Q: What does r2SCAN give for CsAgIn2Te4 (No. 15)?
A: The shear modulus is 9 GPa and the Young's modulus is 23 GPa.

Q: What does r2SCAN give for LiCuSi (Pnma)?
A: The bulk modulus is 75 GPa.

Q: What does r2SCAN give for scandium orthoaluminate (No. 14)?
A: The computed least direct gap is 5.05 eV.

Task: estimate the r²SCAN+rVV10 result for the (0001) surface of KAl2GeAs (P-3m1).
Answer: surface energy 0.6 J/m2

Task: estimate the r2SCAN result for TaWC2 (No. 44).
Answer: net magnetic moment 0.1 μB/atom

Task: estimate the PBEsol result for WB (Cmcm).
Answer: net magnetic moment 0.0 μB/atom

Q: What does Boltzmann equation in the hybrid HSE06, with Al's mass set to 69.7 give for delafossite copper aluminum dioxide (No. 166) (temperature: 300, mass of: Al, mass: 69.7)?
A: The share of the lattice thermal conductivity that is tunnelling between modes at 300 K by the Boltzmann equation in HSE06, with one element's mass changed is 0.25 %, the share of the heat-carrying phonons' scattering that is by four-phonon collisions at 300 K by the Boltzmann equation in HSE06, with one element's mass changed is 8.7 %, the free path beyond which half of the heat is carried at 300 K by the Boltzmann equation in HSE06, with one element's mass changed is 192.0 nm, the lattice thermal conductivity along a at 300 K by the Boltzmann equation in HSE06, with one element's mass changed is 39.11 W/(m K), the lattice thermal conductivity along b at 300 K by the Boltzmann equation in HSE06, with one element's mass changed is 39.11 W/(m K) and the lattice thermal conductivity along c at 300 K by the Boltzmann equation in HSE06, with one element's mass changed is 63.87 W/(m K).

Q: What does Boltzmann equation in PET-MAD, on a structure that the potential relaxed and DFT didn't give for CsAgIn2Te3Se (No. 15) (temperature: 300)?
A: The mean lattice thermal conductivity at 300 K by the Boltzmann equation in a learned potential is 0.31 W/(m K), the lattice thermal conductivity in its best direction at 300 K by the Boltzmann equation in a learned potential is 0.37 W/(m K), the lattice thermal conductivity in its worst direction at 300 K by the Boltzmann equation in a learned potential is 0.23 W/(m K), the ratio of the best direction's lattice thermal conductivity to the worst's at 300 K by the Boltzmann equation in a learned potential is 1.57, the mean lattice thermal conductivity with one isotope of each element at 300 K by the Boltzmann equation in a learned potential is 0.31 W/(m K) and the mean width of the phonons, as a share of their frequency, at 300 K by the Boltzmann equation in a learned potential is 5.78 %.

Q: What does r²SCANh give for wurtzite-derived cadmium germanium nitride?
A: The volume is 13 Å³/atom.

Task: estimate the r2SCAN result for Ti2NbWC4 (No. 10).
Answer: resistivity at 300 K of a square wire 8 nm wide in r2SCAN 43.2 μΩ cm

Q: What does the Bethe-Salpeter equation for an X-ray absorption spectrum (on r²SCAN's bands) give for PHF4 (Cmcm)?
A: The cross-section at the first peak of the P K edge by the Bethe-Salpeter equation is 0.58 Mb.

Q: What does r²SCAN, Reuss's bound at 300 K give for CaMg2 (No. 227)?
A: The Reuss bulk modulus at 300 K by r2SCAN is 29.7 GPa.
When CaMg2 (P63/mmc) is measured, the bulk modulus is 28.9 GPa.

Q: What does phonons alone in PBEsol, at 300 K give for ScMgAu2 (No. 225)?
A: The mean free path of electrons at 300 K is 7.6 nm.

Q: What does HSE06+D3 give for CuBeAuGeTe4 (I-4)?
A: The formation energy is -0.1 eV/atom.

Q: What does r2SCAN give for AgBi2InS5 (No. 12)?
A: The volume is 24 Å³/atom.

Task: estimate the HSE06 result for YBi2O3Cl3 (No. 129).
Answer: computed least direct gap 4.08 eV, density 6.28 g/cm³ and energy above competing phases 26 meV/atom

Task: estimate the r2SCAN result for Au5Si3 (No. 65).
Answer: formation energy 0.1 eV/atom

Q: What does Boltzmann equation in PET-OMat, on a structure that the potential relaxed and DFT didn't give for FeAlB2O6 (P312) (temperature: 300, grain: 20)?
A: The mean lattice thermal conductivity in grains of 20 nm at 300 K by the Boltzmann equation in a learned potential is 6.22 W/(m K).

Task: estimate the r²SCAN+rVV10 result for Bi7Ga2O11 (No. 9).
Answer: volume 16 Å³/atom

Q: What does r2SCAN give for TiGa3 (Pm-3m)?
A: The shear modulus is 29 GPa and the Young's modulus is 79 GPa.

Task: estimate the Meep, on r²SCAN with the gap of HSE06 result for CaSe2 (No. 205).
Answer: wire-grid extinction ratio at 193 nm 34.4 dB and wire-grid transmittance at 193 nm 29 %

Task: estimate the r²SCAN+rVV10 result for the NiW2Se4Cl2(0001) surface (No. 164).
Answer: surface energy 0.2 J/m2

Q: What does r²SCAN0 give for pyrochlore-type scandium pyrosilicate (remark: without LO-TO splitting)?
A: The highest zone-center phonon frequency is 912 cm-1.

Task: estimate the HSE06 result for IrB2 (Pmmn).
Answer: formation energy -0.2 eV/atom